Within DFT-r2SCAN, an O atom (bonded to 1 In and 2 Ga; 2.56 Å from the defect) at an O vacancy holding one H (charge -1; as H on metal; the missing O was bonded to 1 In, 1 Ga and 1 Zn; nearest metals Ga at 1.7 Å, Zn at 1.7 Å, In at 2.4 Å, Ga at 2.6 Å and In at 2.9 Å) in amorphous InGaZnO4 (remark: such values missed their lab check; a learned potential made the glass; it may ionize in a larger cell; metals trap two of the electrons, and in HSE06 such forms are almost never as stable as charge +1) is found to have a C_Q(¹⁷O) of 5.62 MHz and a quadrupolar asymmetry parameter ηQ of 0.41. The reaction O-H* + Ti(NMe2)4 → O-Ti(NMe2)3* + HNMe2 (first ligand exchange) on GaN(0001):OH/H2O (3:1 over the surface Ga atoms) (slab model with a 1.05 nm² lateral cell) was studied in ωB97M-V//r2SCAN+rVV10 (remark: r2SCAN+rVV10 missed its lab check on barriers; a higher saddle may lie on the way; other bonds change too; the polar slab has an unscreened field; the saddle covers only a later part of the step; the saddle may be that of another motion), where its energy barrier measured from the start of the path equals 0.06 eV and its apparent barrier referenced to separated reactants equals -1.07 eV. Within DFT (LDA), (Al_Mg)_1(N_O)_1 in rock-salt MgO, 16-f.u. cell (lowest-energy configuration located, stress-free, space-group symmetry I4mm, apc ≤ bpc ≤ cpc, clamped single domain at 0 K) (remark: not checked against measurements; r2SCAN+rVV10 misses the rise in permittivity seen in real (Be,Mg)O films) is found to have a relative permittivity εr in the c direction from the D–E chord between ±1 MV/cm of 10.7, a Pc(Ec = 1 MV/cm) − Pc(0) for a field along c of 0.86 μC cm⁻² and an energy storage density at 1 MV/cm along c of 0.43 J/cm³. Within r2SCAN on HSE06 geometries, an Ag interstitial in monoclinic hafnium(IV) oxide in P21/c, #14 (charge +2, spin 1/2, about Ci symmetry, nucleus: O with 3 Hf at 2.03 to 2.14 Å, 4.74 Å from the atom with the most spin, mean of 2 alike) is found to have an eQV_zz/h at the ¹⁷O nucleus of 0.56 MHz and an atomic spin population (Voronoi partitioning) of 0.010 electrons. Within harmonic transition-state theory on optB88-vdW//rev-vdW-DF2, the reaction AlH2(iPr-amd)* → AlH(iPr-amd)* + H* on Al/Cu-terminated η2-CuAl(001) (axes b < c < a) (iPr-amd: N,N'-diisopropylacetamidinate) (remark: the same calculation in rev-vdW-DF2 missed its lab check on barriers) is found to have a log10(k1/s⁻¹), forward step, T = 200 °C of 3.5, a log10(k1/s⁻¹), forward step, T = 300 °C of 5.3, a log10(k1/s⁻¹), forward step, T = 400 °C of 6.6, a log10(k_rev/s⁻¹) at 300 °C, per site at unit coverages of 4.2 and a log10 of the reaction probability per incident gas molecule at 300 °C of 0.0. Within HISS, the V_N + 2H defect close to the Si3N4/Si(001) interface (in the amorphous Si3N4, 3.7 Å away from interface 1) (remark: one site in one model; a metastable level in HSE06; the defect moves or rebonds away from this site; the same calculation in HSE06 missed its lab check) is found to have a thermodynamic transition level ε(0/-1) relative to the Si valence band maximum of 0.07 eV. The etch step (*N)Si(OH)3 + H2O(g) → *NH + Si(OH)4(g) (H2O breaking the last Si-N back bond; once the site has reacted with 2 H2O) on amorphous Si3N4 substrate covered with NH2 at 4.3 per nm² and NH at 4.3 per nm² (Si site with initial Si-O bond lengths of 1.63, 1.64 and 1.64 Å and Si-N of 1.71 Å, cleavage of the 1.71 Å bond, 1.16 nm² surface cell) was studied in r2SCAN+rVV10 (remark: one patch of a glass that a learned potential made; one site of one small amorphous model; the surface is metastable, as it has a lower form), where its barrier ZPE correction (referenced to the adsorbed initial state) equals -0.09 eV, its ΔE_ZPE of the transition state vs. separated reactants equals 0.02 eV and its zero-point contribution to the adsorption energy of the reactant equals 0.11 eV. Within DD-PBE0, interstitial H in amorphous Sn-Zn oxide (Sn:Zn = 1:1) (155-atom sample no. 3, Fermi level at the conduction band minimum, against ½H2) (remark: a learned potential made the glass; not checked against measurements) is found to have a ΔEf of the most stable configuration among the sites, q = +1 of -0.79 eV and a formation energy E_f at the most favorable site for charge -1, with the -1 state restricted to the hydride of 0.72 eV. Within a mean-field microkinetic model on r2SCAN+rVV10//rev-vdW-DF2 (worse than guessing on published processes), thermal ALD of Ir on Ir(100) from Ir(acetylacetonate)(CO)2, followed by N2H4 (doses: 10 Pa for 2 s then 100 Pa for 10 s, with 5 s purges, acac: acetylacetonate) (remark: this model missed its lab check; the model has no sink for the precursor's carbon, so any that stays limits growth; no growth of Ir, with solid C favoured; that may be false, as this functional puts deposition too far uphill) is found to have a net Ir deposition per ALD cycle at 100 °C of 0.00 atoms/nm². Within HSE06 ΔSCF on r2SCAN geometries, a Ga atom (neighbours O at 1.79, 1.81, 1.89 and 1.92 Å; nearest metal Zn at 2.66 Å) in amorphous In-Ga-Zn oxide (In:Ga:Zn = 5:1:6) (defect-free, quenched sample 6) (remark: not checked against measurements; a learned potential made the glass) is found to have a Ga 2p core-level shift (CLS) from the mean Ga binding energy in the pristine film of -0.19 eV. Within DFT-r2SCAN, the Hf–H complex (Hf_Al–H_i) in α-aluminum(III) oxide in R-3c, #167 (net spin moment: 0 μB for charge 0, 1 μB for charge -1) (remark: such energies were too low in their lab check) is found to have a vertical photoionisation energy for electron release from charge state -1 of 1.57 eV and a vertical optical emission energy, defect to valence band, charge -1 before capture of 5.59 eV. Within r2SCAN on r2SCAN+rVV10 geometries, a surface Cu atom (bonded to 9 Cu, and to O of the adsorbate; 0.1 Å above the adsorbate-free surface's top heavy atom; one of 3 alike) beside the adsorbed product of the step MoO2Cl2 → MoOCl2* + O* on bare Cu(111) slab (coverage 1.14 × 10¹⁴ cm⁻²) (remark: not fully relaxed in its magnetic state; the product may have lower forms) is found to have a ground-state QTAIM charge of Cu of 0.26 e, a QTAIM charge of Cu in the presence of the core hole, including the hole's charge of 0.73 e and an initial-state ΔBE(Cu 2p3/2) range across like atoms (max − min) of 0.10 eV.